RuNi$_2$AlC (space group #123) by optPBE-vdW -> mean atomic volume 11.6 Å3/atom
MnAlO$_3$ (space group #148) by r²SCAN (remark: not the ground state) -> mean atomic volume 9.3 Å3/atom
Ni$_2$AgCu$_5$ (space group #12), +1% axial strain in the [001] direction by PET-OMat-S (machine-learned potential) -> mean atomic volume 12.3 Å3/atom
Sc2CoAl4Ge2 (space group I4/mmm), -3.6% biaxial strain in the (100) plane by PET-OMat-S (machine-learned potential) -> mean atomic volume 16.2 Å3/atom
Rb$_2$Hg$_3$Ti$_2$S$_8$ (space group #2) by GGA-PBEsol -> mean atomic volume 26.3 Å3/atom
Hg$_2$MgZnSe$_4$ (space group #40) by GGA-PBEsol -> mean atomic volume 26.5 Å3/atom
C6H12N2PdS4 (space group P-1) by r2SCAN+rVV10 -> mean atomic volume 10.9 Å3/atom
Ga4Bi2SeS (space group I-4m2) by SevenNet-0 (machine-learned potential) -> mean atomic volume 24.1 Å3/atom
Ti2ReGa2 (space group P4/mbm) by GGA-PBEsol -> mean atomic volume 14.9 Å3/atom
TlLiIrCl$_6$ (space group #149) by MACE-MPA-0 (machine-learned potential) (remark: doubtful: it relaxed to a cell whose proportions differ from the given one's by over 8%) -> mean atomic volume 29.2 Å3/atom
Sr$_2$HgAsSb (space group #36) by HSE -> mean atomic volume 31.3 Å3/atom
Mo$_3$Se$_4$Te$_2$ (space group #156), 4 GPa by r2SCAN+D3(BJ) -> mean atomic volume 21.1 Å3/atom